Computed values

With r2SCAN+D3(BJ), we obtain for Zr2SSe2Te [Pm] an E_f of -1.51 eV/atom.